Q: What does PET-OMat-S (machine-learned potential) give for the point defect Pd(Si) in stishovite (silica) (P4₂/mnm) (sublattice concentration 1/8)?
A: The substitution energy is 7.45 eV.

Task: estimate the revPBE result for P substituting for O (next to 1 W) in WO3 (P4/nmm) (under -0.8% of biaxial strain in the (001) plane, 1 in 24) (remark: doubtful: it relaxed to a cell whose proportions differ from the given one's by over 8%).
Answer: substitution energy 5.25 eV

Q: What does GGA-PBEsol give for the point defect Hg(Ga) in Hf₂GaSb₃ (P4̄m2) (sublattice concentration 1/4)?
A: The substitution energy is 0.85 eV.

Task: estimate the GGA-PBE result for the point defect Ti(Zr) (site 3 of 3) in Zr₅Al₂C₃ (C2/m) (sublattice concentration 1/15) (remark: doubtful: it includes the strain energy of another functional's geometry).
Answer: substitution energy 0.18 eV

Q: What does r2SCAN+rVV10 give for the point defect Br(Se) (site 1 of 2) in ordered MgS₀.₅Se₀.₅ (R3m) (sublattice concentration 1/8) (remark: doubtful: it includes the strain energy of another functional's geometry)?
A: The substitution energy is 2.01 eV.

Task: estimate the MACE-MPA-0 (machine-learned potential) result for Ge substituting for Sb in SrCuSb (P63/mmc) (1 in 8).
Answer: substitution energy 0.87 eV

Task: estimate the GGA-PBEsol result for the point defect Sn(Ga) (6-fold site) in Ga₃Te₄ (I4₁/amd) (sublattice concentration 1/12).
Answer: substitution energy 0.11 eV

Q: What does GGA-PBE give for the point defect Au(Zn) in ZnTlGaO₄ (R3m) (sublattice concentration 1/4) (remark: doubtful: it includes the strain energy of another functional's geometry)?
A: The substitution energy is 4.45 eV.

Q: What does GGA-PBEsol give for the point defect In(Si) (site 2 of 4) in ordered Si₁.₅Ge₀.₅C (Pmm2) (sublattice concentration 1/12)?
A: The substitution energy is 0.13 eV.

Task: estimate the PET-OMat-S (machine-learned potential) result for Al substituting for Ge (site 2 of 4) in Ge4Si (C2/m) (1 in 24).
Answer: substitution energy 0.30 eV

Q: What does rev-vdW-DF2 give for Cl substituting for Se (site 1 of 3) in Hf2Se3Te (P3m1) (1 in 12)?
A: The substitution energy is -0.76 eV.

Q: What does vdW-DF-cx give for the point defect Sb(W) in a sheet of WSeTe (sublattice concentration 1/12) (remark: doubtful: it includes the strain energy of another functional's geometry)?
A: The substitution energy is 3.06 eV.

Q: What does SevenNet-0 (machine-learned potential) give for the point defect Sb(Mn) in Sc₂MnSe₄ (I4₁/amd) (sublattice concentration 1/4)?
A: The substitution energy is 1.14 eV.

Q: What does GGA-PBEsol give for the point defect Al(Si) (site 2 of 2) in ordered Ge₀.₂₅Si₀.₇₅O₂ (Cmmm) (sublattice concentration 1/6)?
A: The substitution energy is 1.01 eV.

Task: estimate the LDA result for the point defect Se(Cl) in α-cesium chloride (sublattice concentration 1/16) (remark: doubtful: it includes the strain energy of another functional's geometry).
Answer: substitution energy 3.95 eV

Task: estimate the PET-OMAD-S (machine-learned potential) result for the point defect Bi(Te) in wurtzite beryllium telluride (sublattice concentration 1/18).
Answer: substitution energy 2.17 eV

Task: estimate the GGA-PBE result for the point defect Mg(Zn) in Zn₂GaAl₃O₈ (R3̄m) (sublattice concentration 1/4).
Answer: substitution energy -2.56 eV

Q: What does PBEsol+D3(BJ) give for Se substituting for As in In2GaAsSb2 (Pmn21) (1 in 4) (remark: doubtful: it includes the strain energy of another functional's geometry)?
A: The substitution energy is -0.03 eV.

Task: estimate the GGA-PBEsol result for the point defect Mn(Cu) in Cu3Au-type Cu₃Pt (sublattice concentration 1/24).
Answer: substitution energy -0.16 eV

Q: What does GGA-PBE give for the point defect Nb(Sb) in costibite (cobalt antimony sulfide) (sublattice concentration 1/8) (remark: doubtful: it includes the strain energy of another functional's geometry)?
A: The substitution energy is 0.37 eV.

Task: estimate the GGA-PBE result for the point defect C(N) (next to 6 Sc) in ordered Sc₀.₈In₀.₂N (C2/m) (sublattice concentration 1/15) (remark: doubtful: it includes the strain energy of another functional's geometry).
Answer: substitution energy 3.74 eV

Q: What does r²SCAN give for the point defect Nb(Ti) in Hf₂ZrTi₂N₅ (C2/m) (sublattice concentration 1/6)?
A: The substitution energy is 1.34 eV.

Task: estimate the PET-OMAD-S (machine-learned potential) result for Cd substituting for Cu in CaCuP (P63/mmc) (1 in 8).
Answer: substitution energy 0.95 eV

Q: What does LDA give for the point defect Ag(Mg) (site 1 of 7) in BaMg₁₄Ga (Amm2) (sublattice concentration 1/28)?
A: The substitution energy is -0.28 eV.